Calculated properties

protonation of adsorbed acac by N2H4* to form Hacac* and NH2NH* on Ru(0001), Hacac: acetylacetone (enol), acac: acetylacetonate; non-spin-polarized r²SCAN+rVV10//rev-vdW-DF2 (remark: the same calculation in rev-vdW-DF2 missed its lab check; these minima needn't be the lowest); Ea,fwd (from the adjacent pre-TS minimum) 0.455 eV; barrier of the reverse reaction from the nearest minimum on the product side of the transition state 0.039 eV